orthorhombic barium zinc bismuth antimonide BaZnBiSb (#63) (nonmagnetic calculation) was studied in DFT-r2SCAN, where its atomic volume equals 31.6 A^3/atom.
orthorhombic copper nickel oxide CuNi$_2$O$_3$ (#71) was studied in r²SCAN+U, where its atomic volume equals 9.2 A^3/atom.